Simulation summary

Task: estimate the DFT (PBEsol) result for Sn (space group Pm$\bar{3}$m).
Answer: density of electronic states g(E) within roughly 0.4 eV on either side of the Fermi level 0.549 states/eV per atom and max. Γ phonon freq. (computed cell) 119.1 cm-1

Task: estimate the DFT (PBE) result for Au$_{2}$AlPbO$_{4}$ (space group P$\bar{6}$m2).
Answer: density of electronic states g(E) within roughly 0.4 eV on either side of the Fermi level 0.243 states/eV per atom

Task: estimate the DFT-LDA result for Ag$_{5}$In (space group Pmm2).
Answer: density of electronic states g(E) within roughly 0.4 eV on either side of the Fermi level 0.273 states/eV per atom

Task: estimate the r2SCAN meta-GGA result for WGeSi (space group Pm) (+2% biaxial strain parallel to (001)).
Answer: density of electronic states g(E) within roughly 0.4 eV on either side of the Fermi level 0.177 states/eV per atom

Q: What does DFT-LDA give for GeSe (space group F$\bar{4}$3m)?
A: The density of electronic states g(E) within roughly 0.4 eV on either side of the Fermi level is 0.267 states/eV per atom.

Task: estimate the r2SCAN meta-GGA result for Pt$_{3}$Ni$_{4}$ (space group Cm) (FM ordering).
Answer: density of electronic states g(E) within roughly 0.4 eV on either side of the Fermi level 1.103 states/eV per atom, degree of spin polarisation around E$_{F}$ -66.63 % and largest single-site spin moment (m$_{max}$) 0.944 μ_B

Q: What does r2SCAN meta-GGA give for ordered Ta$_{0.5}$Nb$_{0.5}$C (space group P3m1) (in the TaNbN$_{2}$ lattice)?
A: The density of electronic states g(E) within roughly 0.4 eV on either side of the Fermi level is 0.456 states/eV per atom.

Q: What does DFT (PBE) give for Pt2GeSi (space group Pm)?
A: The density of electronic states g(E) within roughly 0.4 eV on either side of the Fermi level is 0.212 states/eV per atom.

Q: What does DFT-LDA give for Ru2Cl3Br3 (space group Pm) (+1% biaxial strain in the (001) plane) (remark: doubtful)?
A: The density of electronic states g(E) within roughly 0.4 eV on either side of the Fermi level is 0.610 states/eV per atom.

Q: What does DFT (PBEsol) give for Hf$_{5}$CuSn$_{3}$ (space group P6$_{3}$/mcm) (+2% (0001) biaxial strain, out-of-plane dimension fixed)?
A: The density of electronic states g(E) within roughly 0.4 eV on either side of the Fermi level is 0.729 states/eV per atom, the energy difference ΔE with respect to the unstrained lattice is 15.55 meV/atom and the average of the two in-plane principal stresses (tension taken as positive) is 5.877 GPa.

Task: estimate the DFT (PBE) result for Ta3VS10 (space group Pmm2).
Answer: density of electronic states g(E) within roughly 0.4 eV on either side of the Fermi level 0.461 states/eV per atom

Q: What does RPBE give for ordered TaWS$_{2.5}$Se$_{1.5}$ (space group Cm) (+1.5% biaxial strain parallel to (100))?
A: The density of electronic states g(E) within roughly 0.4 eV on either side of the Fermi level is 0.396 states/eV per atom.

Q: What does r²SCAN+rVV10 give for Cs$_{2}$K$_{2}$NCl (space group Pm)?
A: The density of electronic states g(E) within roughly 0.4 eV on either side of the Fermi level is 0.490 states/eV per atom.

Task: estimate the DFT (PBEsol) result for Pt7Si4 (space group Imm2).
Answer: density of electronic states g(E) within roughly 0.4 eV on either side of the Fermi level 0.322 states/eV per atom

Q: What does DFT-LDA give for CsMo$_{2}$O$_{6}$ (space group Fd$\bar{3}$m)?
A: The density of electronic states g(E) within roughly 0.4 eV on either side of the Fermi level is 0.507 states/eV per atom and the largest single-site spin moment (m$_{max}$) is 0.000 μ_B.

Task: estimate the DFT (PBE) result for Ta5P6 (space group P63/mcm) (+3% uniaxial strain along [11-20], other dimensions held).
Answer: density of electronic states g(E) within roughly 0.4 eV on either side of the Fermi level 0.436 states/eV per atom, energy difference ΔE with respect to the unstrained lattice 10.20 meV/atom and uniaxial stress (tension positive) 6.457 GPa

Task: estimate the DFT (PBEsol) result for TiTaNbCo$_{9}$ (space group P4mm) (+2% (001) biaxial strain, out-of-plane dimension fixed).
Answer: density of electronic states g(E) within roughly 0.4 eV on either side of the Fermi level 1.245 states/eV per atom

Q: What does DFT-LDA give for Zr$_{3}$NbMo$_{2}$N$_{6}$ (space group Cm) (+1% biaxial strain parallel to (010))?
A: The density of electronic states g(E) within roughly 0.4 eV on either side of the Fermi level is 0.286 states/eV per atom.

Q: What does GFN1-xTB (tight binding) give for Mo$_{6}$SnS$_{8}$ Chevrel phase (+0.8% biaxial strain parallel to (10$\bar{1}$0))?
A: The density of electronic states g(E) within roughly 0.4 eV on either side of the Fermi level is 0.602 states/eV per atom, the energy difference ΔE with respect to the unstrained lattice is 1.181 meV/atom and the average of the two in-plane principal stresses (tension taken as positive) is 1.299 GPa.

Task: estimate the DFT (PBEsol) result for ZrFe$_{6}$Si$_{6}$ (space group P6/mmm) (remark: not the ground state).
Answer: density of electronic states g(E) within roughly 0.4 eV on either side of the Fermi level 0.868 states/eV per atom, degree of spin polarisation around E$_{F}$ -41.37 % and largest single-site spin moment (m$_{max}$) 1.255 μ_B

Q: What does DFT (PBEsol) give for MnRu$_{2}$Al (space group I4/mmm) (-2% biaxial strain parallel to (001))?
A: The density of electronic states g(E) within roughly 0.4 eV on either side of the Fermi level is 0.460 states/eV per atom, the largest single-site spin moment (m$_{max}$) is 2.370 μ_B, the energy difference ΔE with respect to the unstrained lattice is 13.88 meV/atom and the average of the two in-plane principal stresses (tension taken as positive) is -8.626 GPa.

Task: estimate the DFT (PBE) result for SnCSe$_{4}$ (space group C2/m).
Answer: density of electronic states g(E) within roughly 0.4 eV on either side of the Fermi level 0.385 states/eV per atom

Q: What does DFT (PBE) give for HfZrNb2O8 (space group Pmm2) (remark: doubtful: the average over energy may be far from the value at the Fermi level itself, and can even change the other way)?
A: The density of electronic states g(E) within roughly 0.4 eV on either side of the Fermi level is 0.514 states/eV per atom.

Q: What does DFT (PBEsol) give for GdB12 (space group Fm-3m) (+1% uniaxial strain along [110])?
A: The density of electronic states g(E) within roughly 0.4 eV on either side of the Fermi level is 0.088 states/eV per atom, the degree of spin polarisation around E$_{F}$ is -18.04 %, the largest single-site spin moment (m$_{max}$) is 6.717 μ_B, the energy difference ΔE with respect to the unstrained lattice is 1.154 meV/atom and the uniaxial stress (tension positive) is 4.733 GPa.